DFT results

w-AlN, Li-for-Al substitution neighboring interstitial H, charge +1, spin 1, about Cs symmetry, nucleus: N with 3 Al at 1.85 to 1.86 Å and 1 Li at 1.90 Å, 3.37 Å from the atom with the most spin by HSE06 (remark: the ground state is unsure) → ¹⁴N Fermi contact hyperfine constant 1.67 MHz, nitrogen-14 anisotropic hyperfine parameter (A∥ − a)/2 1.01 MHz, ¹⁴N nuclear quadrupole coupling constant -0.20 MHz, quadrupolar asymmetry parameter ηQ 0.35, net unpaired spin inside the atomic Voronoi polyhedron 0.057 electrons, PAW-sphere s spin population of the atom 0.002 electrons
wurtzite GaN (space group P63mc), Li on Ga's site next to S on N's site, charge 0, spin 1/2, about Cs symmetry, nucleus: N with 3 Ga at 1.94 to 1.97 Å and 1 Li at 2.23 Å, with the most spin by r2SCAN on HSE06 geometries (remark: in a test radical the isotropic part was over 25% off the all-electron value) → ¹⁴N Fermi contact hyperfine constant 48.3 MHz, nitrogen-14 anisotropic hyperfine parameter (A∥ − a)/2 33.4 MHz
sinoite (Si2N2O), antisite N on the O sublattice neighboring antisite N on the O sublattice, charge -1, spin 1/2, about Cs symmetry, nucleus: N with 3 Si at 1.72 to 1.73 Å, 2.76 Å from the atom with the most spin, mean of 2 alike by r2SCAN on HSE06 geometries (remark: this charge is never the stable one; in a test radical the isotropic part was over 25% off the all-electron value) → ¹⁴N Fermi contact hyperfine constant 2.17 MHz, nitrogen-14 anisotropic hyperfine parameter (A∥ − a)/2 2.07 MHz
hexagonal BN, antisite B on the N sublattice neighboring a Be-for-B substitution, at the measured lattice, charge 0, spin 1/2, about Cs symmetry, nucleus: N with 3 B at 1.49 Å and 1 Be at 1.92 Å, 3.6 Å from the atom with the most spin by r2SCAN on HSE06 geometries (remark: in a test radical the isotropic part was over 25% off the all-electron value) → ¹⁴N Fermi contact hyperfine constant 2.82 MHz, nitrogen-14 anisotropic hyperfine parameter (A∥ − a)/2 0.64 MHz
β-Si3N4 (space group P63/m), Ag-for-Si substitution, charge -2, spin 1/2, about Cs symmetry, nucleus: N with 2 Si at 1.65 Å and 1 Ag at 2.05 Å, 2.05 Å from the atom with the most spin by r2SCAN on HSE06 geometries (remark: in a test radical the isotropic part was over 25% off the all-electron value) → ¹⁴N Fermi contact hyperfine constant 20.1 MHz, nitrogen-14 anisotropic hyperfine parameter (A∥ − a)/2 4.98 MHz